Computed values

GGA-PBEsol predicts that a neutral I self-interstitial in NiSc7I12 in R-3 (supercell of 40 atoms) has a net spin magnetic moment per cell of 1 μB and a maximum spin magnetic moment on a single atom of 0.236 μB. MACE-MPA-0 (machine-learned potential) predicts that the (11-20) surface of ZnCuOS in P3m1 (d_slab = 10.0 Å) has a surface energy of 0.38 J/m². DFT-LDA predicts that the (100) surface of PdRhFe in P4/nmm (d_slab = 6.7 Å) has a DOS within ~0.2 eV of E_F of 1.214 states/eV per atom, an electron spin polarization in an energy window around E_F of -11.11 % and a maximum spin magnetic moment on a single atom of 3.146 μB. r2SCAN+rVV10 predicts that an Ag atom occupying a Pt lattice site in Al3CuNi3Pt in P4mm (substitution level 1/4) has a DOS within ~0.4 eV of E_F of 0.398 states/eV per atom. MACE-MPA-0 (machine-learned potential) predicts that Mo5Sc in C2/m has a lowest zone-center optical phonon frequency (negative if imaginary) of 118.8 cm-1. r²SCAN gives Cd3S2Te in C2/c a calculated density of 6.355 g/cm3, a mean nearest-neighbour (NN) spacing of 2.723 Å, a lattice constant a of 6.969 Å, a cell length b of 12.13 Å, a lattice constant c of 6.919 Å and a β angle of the conventional unit cell of 109.1 deg. GGA-PBEsol predicts that the (100) surface of In5P2As3 in I-4m2 (d_slab = 6.4 Å) has a surface energy of 0.64 J/m². GGA-PBEsol predicts that Ga4CoCa in Cmcm has a DOS within ~0.4 eV of E_F of 0.508 states/eV per atom, an arithmetic mean of the Voigt and Reuss shear moduli of 44.41 GPa, a Young's modulus (Voigt–Reuss–Hill average) of 111.9 GPa and a Poisson's ratio (Voigt–Reuss–Hill average) of 0.260. GGA-PBEsol gives PbGeO4 in Pnc2 an aggregate shear-wave velocity V_S of 2.184 km/s and a θ_D from elastic constants of 326.5 K. HSE predicts that InGa4Sb5 in I-4 has an enthalpy of formation of -0.24 eV atom⁻¹. HSE gives the (10-10) surface of V2Ti in P63/mmc (d_slab = 13.0 Å) (remark: doubtful: it includes the strain energy of another functional's geometry) a surface energy of 1.96 J/m². r²SCAN predicts that the (110) surface of PdPt4Co in P4/mmm (d_slab = 5.8 Å) has a mean nearest-neighbour (NN) spacing of 2.652 Å, a film thickness (nucleus to nucleus) of 4.022 Å and a separation of the closest pair of atoms of 2.549 Å. MACE-MPA-0 (machine-learned potential) gives the neutral Ga vacancy (site 5 of 5) in Al2Ga5As6Sb in R3m (42-atom simulation cell, with respect to the elemental phases) a defect formation energy of 2.51 eV. HISS gives a Zr atom occupying a Sc lattice site in ScGe2 in C2/c (substitution level 1/10) a DOS within ~0.4 eV of E_F of 0.291 states/eV per atom. PET-OMat-S (machine-learned potential) predicts that the (100) surface of AlZnPd2Sr in I-4m2 (d_slab = 4.2 Å) has a surface energy of 0.84 J/m². r²SCAN gives an Au atom occupying a Cu lattice site (site 1 of 2) in Cu3Ni4Pd in P2/c (substitution level 1/12) a lattice constant a of 4.382 Å, a cell length b of 5.174 Å, a lattice constant c of 8.415 Å, an average of the 12 shortest interatomic distances from the doping site of 2.607 Å and a lattice volume change on a per-atom basis of 1.955 %.